First-principles data

Q: What does HSE12s give for TaNb2MoW12 (Fmmm) (remark: doubtful: it includes the strain energy of another functional's geometry)?
A: The mixing enthalpy with respect to Pmmm NbMoW6 and Pmmm TaNbW6 is -0.118 meV/atom.